## RuCuAl4 (P4/mmm)
PET-OMAD-S (machine-learned potential) results
formation energy: -0.27 eV atom⁻¹

## Fe9AuSn2 (Cmmm)
MACE-MPA-0 (machine-learned potential) results
formation energy: 0.12 eV atom⁻¹

## ordered W0.75Mo0.25C (Amm2)
GGA-PBE results
formation energy: -0.20 eV atom⁻¹

## ordered Sn0.5Ge0.4Si0.1 (R3m)
AM05 results
formation energy: 0.11 eV atom⁻¹

## ordered Ga0.5Al0.5BN2 (Pmm2)
LDA results
formation energy: -0.93 eV atom⁻¹

## TiAl (P2/m)
GGA-PBEsol results
formation energy: -0.33 eV atom⁻¹
experiment: TiAl (P4/mmm): formation enthalpy = -75.32 kJ/mol

## TaWS4 (P-3m1)
r²SCAN results
remark: doubtful: it includes the strain energy of another functional's geometry
formation energy: -1.06 eV atom⁻¹

## W3Nb5 (Cmm2)
PET-OMat-S (machine-learned potential) results
formation energy: -0.02 eV atom⁻¹

## GeGa3SbS7 (P3m1)
vdW-DF-cx results
remark: doubtful: it includes the strain energy of another functional's geometry
formation energy: -0.61 eV atom⁻¹

## ordered Zr0.5Ti0.5O2 (Pmc21)
MACE-MPA-0 (machine-learned potential) results
remark: doubtful: it relaxed to a cell whose proportions differ from the given one's by over 8%
formation energy: -3.28 eV atom⁻¹
experiment: ZrTiO4 (Pbcn): formation enthalpy = -2024.1 kJ/mol, or -3.4964 eV/atom (298 K)

## HfSi3C2Ge2 (P3m1)
TPSS results
remark: doubtful: it includes the strain energy of another functional's geometry
formation energy: 0.02 eV atom⁻¹

## SrMg2PAs (P4mm)
TPSS results
remark: doubtful: it includes the strain energy of another functional's geometry
formation energy: -0.91 eV atom⁻¹

## cinnabar HgTe
PET-OMAD-S (machine-learned potential) results
formation energy: -0.10 eV atom⁻¹
experiment: HgTe (F-43m): formation enthalpy = -7.6 kcal/mol (298 K)

## ordered Ba0.5Ca0.5TiO3 (Pm)
SevenNet-l3i5 (machine-learned potential) results
remark: doubtful
formation energy: -3.08 eV atom⁻¹

## Ga2PC2 (I4/mmm)
GGA-PBEsol results
formation energy: 0.93 eV atom⁻¹

## CrAsCl (P3m1)
LDA results
remark: not the ground state
formation energy: -0.33 eV atom⁻¹

## Sb2Se2Te (R3m)
PBE+D2 results
remark: doubtful: it includes the strain energy of another functional's geometry
formation energy: -0.23 eV atom⁻¹

## Pb3C2Ge (P3m1)
LDA results
remark: doubtful: it includes the strain energy of another functional's geometry
formation energy: 1.22 eV atom⁻¹

## KTiSn2O6 (Amm2)
GGA-PBEsol results
formation energy: -1.88 eV atom⁻¹

## ordered GaAs0.2Sb0.8 (P4/mmm)
r²SCAN results
formation energy: 0.26 eV atom⁻¹

## Ga4Te2SeS (P3m1)
PBE+D3(BJ) results
formation energy: -0.43 eV atom⁻¹

## TiMoCo (Ima2)
PW91 results
remark: doubtful: it includes the strain energy of another functional's geometry
formation energy: -0.18 eV atom⁻¹

## PtS2 (P-3m1)
optB88-vdW results
remark: doubtful: it relaxed to a cell whose proportions differ from the given one's by over 8%
formation energy: -0.58 eV atom⁻¹
experiment: formation enthalpy = -108.8 kJ/mol

## CoNi2Cu (Cmmm)
r2SCAN+rVV10 results
remark: doubtful: it includes the strain energy of another functional's geometry
formation energy: 0.06 eV atom⁻¹